DFT results

Compound	Space group	Case	Functional	Remark	Result	experiment
SiGe	P3m1, #156	neutral V_Si center, 36-atom cell, Si-rich	PET-OMat-S (machine-learned potential)	-	formation energy 2.78 eV	-
BeCu2GeTe4	I-4, #82	neutral Ge_i center, 40-atom cell	r2SCAN0	-	computed gap between filled and empty levels 1.387 eV	-
LiBeN	P2_1/c, #14	(001) face, 11.8 Å film	PBEsol	-	surface energy 2.60 J/m2	-
Sn2O3	R-3, #148	atomically thin sheet, 2 layers	SOGGA	-	mean electron effective mass 0.91 m_e	-
AuSn2	C2/c, #15	Bi_Sn center, 1 in 16	HSE06	-	substitution energy 0.18 eV	-
Mg2Pb3S3Se2	R-3m, #166	(11-20) face, 4.0 Å film	EV93	-	electron affinity 2.28 eV	-
KInSbH	R3m, #160	(11-20) face, 9.1 Å film	PBEsol	-	surface energy 0.40 J/m2	-
MgHg2S3	Cmc21	-	PBEsol	-	formation energy -0.60 eV/atom	-
MnNi3	R-3m, #166	-	HSE06	-	density of states within about 0.4 eV of the Fermi level 0.320 states/eV per atom; spin polarisation near the Fermi level -38.45 %; largest spin moment on one atom 3.881 μB	MnNi3 (Pm-3m): ordered moment 3.18 μB (for Mn, ordered alloy, average Mn moment)
BaSi2	P6/mmm, #191	Cs_Ba center, 1 in 12	PBEsol	-	density of states within about 0.4 eV of the Fermi level 0.530 states/eV per atom	-
Ti2ZnSn	I4/mmm, #139	-	MS1	-	density of states within about 0.2 eV of the Fermi level 0.665 states/eV per atom; mean Fermi velocity 3.804 10⁵ m/s	-
Sc8As3Te4S	R-3m, #166	neutral V_Sc center (next to 3 As and 3 Te), 32-atom cell, from the pure elements	r2SCAN	-	formation energy 2.10 eV	-
NbP2	C2/m, #12	(110) face, 6.0 Å film	vdW-DF3-opt2	-	work function 5.14 eV	-
L12 TaCo3	Pm-3m, #221	Ru_Ta center, 1 in 8	LDA	-	density of states within about 0.4 eV of the Fermi level 1.151 states/eV per atom	-
Pt5Ni4Cu	P4/mmm, #123	-	MACE-MPA-0 (machine-learned potential)	-	lowest optical phonon at the zone centre (negative if imaginary) 43.43 cm⁻¹	-
BaCa	P4/nmm	(100) surface, 7.0 Å film	PBEsol	-	work function 2.55 eV	-
Y4Au3Al	Pmm2, #25	Zn_Au center (site 1 of 3), 1 in 12	vdW-DF-C09	doubtful: it includes the strain energy of another functional's geometry	substitution energy 0.99 eV	-
WMo3N2	P-4m2, #115	neutral N_i center, 24-atom cell	r2SCAN	-	largest shift of a host atom 0.192 Å	-
Pb6Se5Te	C2/m, #12	-	HISS	-	computed smallest direct gap 0.976 eV	-
InGaAl8As4Sb6	Pm	-	PET-MAD-S 1.6 (machine-learned potential)	-	shear modulus (Hill average) 30.14 GPa; Young's modulus (Hill average) 76.49 GPa; highest zone-centre vibration of the computed cell 359.0 cm⁻¹; Poisson's ratio (Hill average) 0.269; Vickers hardness (empirical estimate) 4.552 GPa; longitudinal speed of sound in a polycrystal 4.674 km/s	-
ScRh4Ga3	Pmmm, #47	neutral V_Rh center (next to 4 Ga and 4 Sc), 32-atom cell	r2SCAN	-	mean outward shift of the defect site's first shell of neighbours -0.065 Å; largest shift of a host atom 0.094 Å	-
Ta2WAl	P4/mmm	-	vdW-DF3-opt2	doubtful: it includes the strain energy of another functional's geometry	formation energy -0.10 eV/atom	-
Hf2TiNbN4	I-4m2	(100) surface, 11.0 Å film	HSE06	-	work function 2.39 eV	-
SrCo2Al9	P6/mmm	Au substituting for Co, 1 in 4	r2SCAN	-	lattice constant a 7.930 Å; lattice constant c 3.965 Å; mean distance from the doped site to its 9 nearest neighbours 2.597 Å; change in volume per atom 3.773 %	-